First-principles data

compound; symmetry; theory; superconducting temperature by isotropic Eliashberg theory in r2SCAN [K]
cubic ZnCa2Li; Fm-3m; isotropic Eliashberg theory in r2SCAN; 0.1